Computed values

formula, space group, system, method, remark, calculated bandgap of the fault-free crystal [eV]
gallium phosphide, "F-43m, #216", "(111) intrinsic stacking fault, 2% in-plane biaxial compression, periodic images 44 Å apart", HSE06 on r²SCAN geometries, not checked against measurements, 2.064
zinc sulfide, "F-43m, #216", "CTB on (111), rotation-type twin, compressed by 3% perpendicular to the fault plane, constant-stress enthalpy including the work term, boundary-to-boundary separation 36 Å", HSE06 on r²SCAN geometries, not checked against measurements, 3.388
zinc telluride, "F-43m, #216", "antiphase boundary with (110) as its boundary plane, laterally translated relative to the ideal structure, repeat distance of 30 Å", r2SCAN, not checked against measurements, 1.797
gallium antimonide, "F-43m, #216", "CTB on (111), rotation-type twin, compressed by 3% perpendicular to the fault plane, constant-stress enthalpy including the work term, boundary-to-boundary separation 34 Å", HSE06 on r²SCAN geometries, not checked against measurements, 0.619
InSb, F-43m, "coherent twin boundary on (111), a rotation twin, under 3% compressive strain along the plane's normal, counting the work against that constant stress, repeated every 36 Å", r2SCAN, not checked against measurements, 0.166
boron nitride, "F-43m, #216", "(111) ESF, periodic images 52 Å apart", r2SCAN, not checked against measurements, 4.996
carbon, "Fd-3m, #227", "CTB on (111), 3% out-of-plane tensile strain, with work against the resulting constant stress counted in the energy, periodic array with 36 Å spacing", r2SCAN, not checked against measurements, 4.255
aluminum arsenide, "F-43m, #216", "(111) intrinsic stacking fault, 3% out-of-plane tensile strain, with work against the resulting constant stress counted in the energy, periodic array with 47 Å spacing", HSE06 on r²SCAN geometries, not checked against measurements, 2.033
cadmium telluride, "F-43m, #216", "(111) intrinsic stacking fault, periodic images 53 Å apart", HSE06 on r²SCAN geometries, -, 1.512
silicon, "P63/mmc, #194", "four-layer ABC-stacked (cubic) inclusion on (0001), both interfaces combined, period 57 Å", TASK on r²SCAN geometries, not checked against measurements, 0.874
gallium arsenide, "F-43m, #216", "embedded four-layer slab with hexagonal stacking on (111), both interfaces combined, period 52 Å", HSE06 on r²SCAN geometries, not checked against measurements, 1.354
indium arsenide, "F-43m, #216", "(111) ESF, periodic images 56 Å apart", HSE06 on r²SCAN geometries, the cell has little or no gap, 0.345